Computed values

| Formula | Symmetry | expt. | Method | Remark | Result |
|---|---|---|---|---|---|
| CrPTe | P213 | - | HSE06 | - | high-frequency dielectric constant ε_∞ 14.8; refraction index 3.84; refractive index anisotropy (Δn) 0.000; below-gap reflectance 0.344; optical polarizability 11.9 Å³ per formula unit |
| CuIrF6 | P-1 | - | HSE06 | - | high-frequency dielectric constant ε_∞ 2.92; refraction index 1.71; refractive index anisotropy (Δn) 0.062; below-gap reflectance 0.068; optical polarizability 9.05 Å³ per formula unit |
| CuAlSeS | I2_12_12_1 | - | r2SCAN | - | high-frequency dielectric constant ε_∞ 6.47; ionic dielectric constant ε_ion 1.96; refraction index 2.54; refractive index anisotropy (Δn) 0.009; below-gap reflectance 0.190; optical polarizability 12.3 Å³ per formula unit |
| bixbyite-type thulium sesquisulfide | - | - | HSE06 | - | high-frequency dielectric constant ε_∞ 5.21; refraction index 2.28; refractive index anisotropy (Δn) 0.000; below-gap reflectance 0.153; optical polarizability 17.0 Å³ per formula unit |
| antifluorite magnesium germanide | Fm-3m | electronic permittivity 13.9, refractive index 3.9 (at 550 nm, approximate value) | HSE06 | - | high-frequency dielectric constant ε_∞ 13.4; refraction index 3.66; refractive index anisotropy (Δn) 0.000; below-gap reflectance 0.326; optical polarizability 12.4 Å³ per formula unit |
| AgBiSeS | P6_3mc | - | r2SCAN and r2SCAN+rVV10 | has imaginary modes | high-frequency dielectric constant ε_∞ 12.7; ionic dielectric constant ε_ion 40.5; refraction index 3.57; refractive index anisotropy (Δn) 0.753; below-gap reflectance 0.316; optical polarizability 19.6 Å³ per formula unit |
| Ba3Te2Se | P-3m1 | - | HSE06 | - | high-frequency dielectric constant ε_∞ 5.11; refraction index 2.26; refractive index anisotropy (Δn) 0.004; below-gap reflectance 0.149; optical polarizability 33.7 Å³ per formula unit |
| Ca5VO6 | C2/m | - | r2SCAN+U and HSE06 | - | high-frequency dielectric constant ε_∞ 3.65; ionic dielectric constant ε_ion 8.87; refraction index 1.91; refractive index anisotropy (Δn) 0.005; below-gap reflectance 0.098; optical polarizability 17.5 Å³ per formula unit |